First-principles data

compound  space group  functional  min. optical phonon freq. at Γ (imag. as negative) [cm-1]
CrPdO₄  I4₁md, #109  PBEsol  65.31
BiCdCsBr₆  P312, #149  PET-OMAD-S (machine-learned potential)  21.48
L12 CuPd₃  -  PBEsol  155.2
CrRh5  Cmmm  PBEsol  148.8
RuSc₆P₂  P6̄2m, #189  PBEsol  63.78
PtSbAs  P2₁/c, #14  PBEsol  72.23
Sc2Pt4AlSi  Amm2  PET-OMat-S (machine-learned potential)  66.87
Y₅S₆  C2/m, #12  PBEsol  117.6
Sc2ZrZn  P4/mmm  SevenNet-l3i5 (machine-learned potential)  89.56
CoScGe  P6̄2m, #189  PBEsol  86.31
Al₂In₃N₃P₂  Cm, #8  PBEsol  66.11
Pd₄HfMg₃  P4/mmm, #123  PET-OMat-S (machine-learned potential)  55.83
CrZrB  P4/nmm, #129  LDA  191.4
CuPdSc₂  P4/mmm, #123  PET-OMAD-S (machine-learned potential)  110.9
AlLiRb₂F₆  P3̄m1, #164  PBEsol  33.06
Mg₂BaP₂O₈  P3̄, #147  PBEsol  61.38